DFT results

Calculations on ordered In0.25Ga0.5Al0.25As (P-4m2) with GW (G0W0@PBE) yield a calculated energy band gap of 1.1 eV.
With GGA-PBEsol, we obtain for BSbO4 (I4_1/amd) (remark: without LO-TO splitting) an ω_max(Γ) of 957 cm-1.
Calculations on Sc2Ag5Al (R-3m) (-3% strain applied along the [11-20] axis) with GGA-PBE yield a density of states N(E) averaged over approximately E_F ± 0.2 eV of 0.608 states/eV per atom, a strain energy per atom of 1.912 meV atom⁻¹ and a σ (uniaxial, tension positive) of -0.736 GPa.
Calculations on CuZrN2 (R-3m) with MACE-MPA-0 (machine-learned potential) yield a minimum optical phonon frequency ω_min at the Γ point (imaginary modes negative) of -88.36 cm-1.
Calculations on GeInSbSe4 (R3m) with r²SCAN (remark: doubtful: it includes the strain energy of another functional's geometry) yield a ΔE_f of -0.2 eV atom⁻¹.
Calculations on Y2Pt2O7 (Fd-3m) with MACE-MPA-0 (machine-learned potential) yield a cell volume per atom of 12 A^3/atom.
With optB88-vdW, we obtain for ScVBr6 (P-31m) (-1% strain applied along the [1-100] axis) a total magnetic moment per atom of 0.2 μB per atom.
Calculations on Li4NH (lithium nitride hydride) (I4_1/a) with r²SCAN yield a total (electronic + ionic) dielectric constant of 11.
With GGA-PBEsol, we obtain for Te5Se7 (P1) (+1% isotropic strain within the (001) plane) a calculated energy band gap of 0.0 eV.
Calculations on In3Ga2AlN6 (P3m1) (+3% strain applied along the [11-20] axis) with GFN1-xTB (tight binding) yield a strain energy per atom of 3.919 meV atom⁻¹ and a σ (uniaxial, tension positive) of 2.929 GPa.
Calculations on Mn3FeNi12 (P4/mmm) with PET-OMat-S (machine-learned potential) yield a cell volume per atom of 11 A^3/atom.
Calculations on HgMnSi (F-43m) with r²SCAN (remark: not the ground state) yield a total magnetic moment per atom of 1.6 μB per atom.
Calculations on Y3NiAlS7 (P6_3) (ferromagnetic order) with DFT-LDA yield a total magnetic moment per atom of 0.2 μB per atom.
Calculations on MgCuO2 (P3m1) with PBE+U yield a density of states N(E) averaged over approximately E_F ± 0.2 eV of 0.184 states/eV per atom, a spin polarisation of the electronic states near the Fermi level of -86.90 % and a maximum site-projected spin moment of 0.801 μ_B.
Calculations on HfTiN2 (P4/mmm) with GGA-PBE yield a cell volume per atom of 11 A^3/atom.
Calculations on HfNb2TiC4 (C2/m) with GGA-PBEsol yield a shortest Hf–neighbor distance in the first coordination shell of 2.255 Å and a maximum first-shell Hf–neighbour separation r_max of 2.255 Å.
With GGA-PBEsol, we obtain for Pb2SnHgTe4 (Imm2) a ΔE vs. P4mm order of -0.992 meV atom⁻¹.
With GGA-PBEsol, we obtain for cubic perovskite rubidium cobalt trifluoride a Hill-averaged shear modulus G_H of 36.51 GPa, a Young's modulus E in the Hill approximation of 95.47 GPa and a maximum site-projected spin moment of 2.542 μ_B. Experiment gives it a shear modulus of 39.68 GPa (perovskite (cubic), 295 K, Hill average from single-crystal constants, ultrasonic pulse). Experiment gives RbCoF3 (phase not stated) an ordered moment of 3 μB (for Co, 4.2 K).
With GGA-PBE, we obtain for Al4Te2SeS (Pm) (-0.5% biaxial strain in the (100) plane) a cell volume per atom of 29 A^3/atom.
Calculations on LaScB2O6 (R-3) (+0.75% uniaxial strain along [11-20]) with GGA-PBEsol yield a strain energy per atom of 0.286 meV atom⁻¹ and a σ (uniaxial, tension positive) of 1.149 GPa.
Calculations on BaSrTi2O6 (Amm2) with GGA-PBEsol yield a ΔE_f of -3.0 eV atom⁻¹.
Calculations on rutile titania (-1.2% isotropic strain within the (100) plane) with GGA-PBEsol yield a strain energy per atom of 3.034 meV atom⁻¹ and a ⟨σ_∥⟩ (tension positive) of -3.740 GPa.
Calculations on InGa2P3 (Cmc2_1) (+2% strain applied along the [100] axis) with PW91 yield an orientationally averaged effective hole mass (harmonic average) of 0.177 m₀, a strain energy per atom of 3.068 meV atom⁻¹ and a σ (uniaxial, tension positive) of 2.106 GPa.
With GGA-PBE, we obtain for ordered In0.2Ga0.4Al0.4Sb (Cm) (+1.6% isotropic strain within the (010) plane) a cell volume per atom of 32 A^3/atom.
With GGA-PBE, we obtain for W2ZrN3 (P3m1) a density of states N(E) averaged over approximately E_F ± 0.4 eV of 0.506 states/eV per atom.
Calculations on RuCoAl2 (P4/mmm) (under +4.5% shear between [110] and [001]) with DFT-LDA yield a density of states N(E) averaged over approximately E_F ± 0.2 eV of 0.592 states/eV per atom and a ⟨v_F⟩ of 3.795 10⁵ m/s.
With MACE-MPA-0 (machine-learned potential), we obtain for Sc6VTe2 (P-62m) an incompressibility of 61 GPa.
With optB88-vdW, we obtain for Pt2SSeTe2 (Pm) (-2% biaxial strain in the (001) plane) a cell volume per atom of 23 A^3/atom.
With GGA-PBEsol, we obtain for CuBiO3 (R-3c) (at 6 gigapascals) a cell volume per atom of 12 A^3/atom.
Calculations on Ba2HgB2O6 (R-3m) with PBE+D3 yield a ΔE_f of -2.3 eV atom⁻¹.
Calculations on ordered BaZr0.5Ti0.5O3 (Pmm2) (+1.5% strain applied along the [001] axis) with WC (remark: doubtful) yield an orientationally averaged effective hole mass (harmonic average) of 1.281 m₀.
With r²SCAN, we obtain for TaCu (P4/mmm) a cell volume per atom of 15 A^3/atom.